Q: What does HSE06 give for Au1 In1 Mg2 S4 in I-42m, No. 121 (ε_biax = +1% in the (001) plane)?
A: The lattice constant a is 5.825 Å, the lattice constant c is 11.06 Å, the density is 4.324 g/cm³, the mean distance to the nearest neighbour is 2.468 Å, the shortest distance from In to its first shell of neighbours is 2.470 Å and the longest distance from In to its first shell of neighbours is 2.470 Å.

Q: What does PBEsol give for Co1 Fe9 Mn2 in P-6m2, No. 187 (remark: doubtful)?
A: The lattice constant a is 2.433 Å, the lattice constant c is 23.15 Å, the density is 9.392 g/cm³, the mean distance to the nearest neighbour is 2.379 Å, the shortest distance from Mn to its first shell of neighbours is 2.389 Å and the longest distance from Mn to its first shell of neighbours is 2.433 Å.

Q: What does HSE06 give for LaLuAl2O6 in P4/mmm (at 6 GPa)?
A: The lattice constant a is 3.688 Å, the lattice constant c is 7.368 Å, the density is 7.687 g/cm³, the mean distance to the nearest neighbour is 1.983 Å, the shortest distance from Lu to its first shell of neighbours is 2.564 Å and the longest distance from Lu to its first shell of neighbours is 2.608 Å.

Q: What does r2SCAN+rVV10 give for C14H24CoN2O15P4 in C2/c, No. 15 (remark: doubtful)?
A: The lattice constant a is 17.38 Å, the lattice constant b is 17.51 Å and the lattice constant c is 7.358 Å.

Task: estimate the HSE06 result for MgZn2Te3 in Cc.
Answer: lattice constant a 7.651 Å, lattice constant b 13.28 Å, lattice constant c 7.638 Å, density 4.878 g/cm³, mean distance to the nearest neighbour 2.681 Å and β of the conventional cell 109.3 °

Task: estimate the r2SCAN result for Rh5Ge in C2/m (-1.5% biaxial strain in the (001) plane).
Answer: lattice constant a 4.597 Å, lattice constant b 7.999 Å, lattice constant c 4.678 Å, density 11.98 g/cm³, mean distance to the nearest neighbour 2.646 Å and shortest distance from Ge to its first shell of neighbours 2.655 Å

Q: What does PBEsol give for TaWMo2Co12 in P-6m2?
A: The lattice constant a is 5.052 Å, the lattice constant c is 8.095 Å, the density is 11.73 g/cm³ and the mean distance to the nearest neighbour is 2.452 Å.

Q: What does r2SCAN+D3(BJ) give for C6H9N3S2 in P21, No. 4 (ε_biax = +1.2% in the (001) plane)?
A: The lattice constant a is 6.180 Å, the lattice constant b is 7.545 Å, the lattice constant c is 10.17 Å, the density is 1.313 g/cm³, the mean distance to the nearest neighbour is 1.177 Å and the shortest distance from S to its first shell of neighbours is 1.676 Å.

Task: estimate the HSE06 result for Al2 Ba1 O6 Ti1 in R32, No. 155.
Answer: lattice constant a 5.274 Å, lattice constant c 13.39 Å, density 5.177 g/cm³ and mean distance to the nearest neighbour 1.904 Å

Q: What does r2SCAN give for Ag2ZnSiSe2Te2 in C2?
A: The lattice constant a is 13.93 Å, the lattice constant b is 5.829 Å, the lattice constant c is 5.788 Å, the density is 5.579 g/cm³, the mean distance to the nearest neighbour is 2.476 Å and the β of the conventional cell is 113.9 °.

Q: What does PBEsol give for Cu1 Hf2 N4 Y1 in Cmcm, No. 63?
A: The lattice constant a is 3.218 Å, the lattice constant b is 10.65 Å, the lattice constant c is 11.01 Å, the density is 9.957 g/cm³ and the mean distance to the nearest neighbour is 2.075 Å.

Q: What does r2SCAN give for Mo2Cr2C3 in C2/m?
A: The lattice constant a is 10.08 Å, the lattice constant b is 3.023 Å, the lattice constant c is 5.082 Å, the density is 7.438 g/cm³, the mean distance to the nearest neighbour is 1.996 Å and the β of the conventional cell is 106.9 °.

Task: estimate the r2SCAN result for Co2 Cr1 in Cmcm, No. 63 (ε_biax = +2% in the (001) plane).
Answer: lattice constant a 2.507 Å, lattice constant b 13.04 Å, lattice constant c 3.884 Å, density 8.887 g/cm³, mean distance to the nearest neighbour 2.420 Å and shortest distance from Cr to its first shell of neighbours 2.422 Å

Q: What does PBEsol give for Co1 La1 in P63/mmc, No. 194 (ε_biax = -0.5% in the (0001) plane)?
A: The lattice constant a is 4.640 Å, the lattice constant c is 4.581 Å, the density is 7.694 g/cm³, the mean distance to the nearest neighbour is 2.602 Å, the shortest distance from Co to its first shell of neighbours is 2.291 Å and the longest distance from Co to its first shell of neighbours is 2.291 Å.

Q: What does PBEsol give for Mn8 Ta3 Zn1 in P3m1, No. 156?
A: The lattice constant a is 4.699 Å, the lattice constant c is 7.762 Å, the density is 11.72 g/cm³ and the mean distance to the nearest neighbour is 2.438 Å.

Task: estimate the r2SCAN result for N2 W1 Zn1 in P63mc, No. 186 (P = 5 GPa).
Answer: lattice constant a 2.904 Å, lattice constant c 11.43 Å, density 11.03 g/cm³, mean distance to the nearest neighbour 1.981 Å, shortest distance from W to its first shell of neighbours 2.072 Å and longest distance from W to its first shell of neighbours 2.148 Å